compound & space group & case & theory & theoretical band gap [eV] \\
\hline
Ta$_3$Ni & #223 & - & HSE12s & 0.00 \\
BaYNO & #29 & (1 0 0) facet, film 10.7 angstroms in thickness & HISS & 2.19 \\
Al$_5$As$_3$PSb & #8 & - & DFT-PBEsol & 0.74 \\
Mg$_2$Zn$_2$Al & #127 & - & HSEsol & 0.00 \\